Within r²SCAN, an O atom (bonded to 1 In and 2 Ga; 2.93 Å from the defect) at interstitial H (charge -1; as a hydroxyl; nearest metals Ga at 2.5 Å, In at 2.5 Å, Ga at 2.5 Å, Ga at 2.8 Å and In at 2.9 Å) in amorphous In-Ga oxide (In:Ga = 1:5) (remark: not checked against measurements; a learned potential made the glass; metals trap two of the electrons, and in HSE06 such forms are almost never as stable as charge +1; without the cell's charged background, about 0.2 eV higher per unit of positive charge; with the core hole its sign may differ) is found to have an O 1s binding energy shift in the initial-state approximation, relative to the O mean in the pristine film of -0.22 eV and an O 1s BE shift (initial state only, same atom, defective minus pristine) of 0.08 eV. Within GGA-PBEsol, TaN (P-6m2, no. 187) (WC-type, (11-22)[11-2-3] shear, other stress components relaxed) (remark: the same calculation in r2SCAN missed its lab check) is found to have an ideal shear strength (first maximum of the true stress) of 50.6 GPa.